DFT results

Formula, Space group, System, Functional, Remark, Volume [Å³/atom]
YGa4AlN6, Cm, -, PBE, -, 12.5
Li4GeCO6, C2, at 16 GPa, AM05, -, 8.4
HgSn2ZnO4, P4mm, -, optB88-vdW, -, 18.0
HfTiZr2O8, No. 111, +3% [001] uniaxial strain, PET-MAD-S 1.6 (machine-learned potential), -, 11.0
ordered In0.75Ga0.25Te, No. 156, -, r2SCAN+D3(BJ), -, 34.5
Ga2AlBP4, No. 6, under biaxial strain of -4.5% in the (001) plane, PET-MAD-S 1.6 (machine-learned potential), -, 16.9
La2AlNiO6, No. 123, under biaxial strain of -1% in the (001) plane, PBEsol, -, 10.7
Fe2OSe, No. 123, -, r2SCAN+rVV10, not the ground state; doubtful, 14.3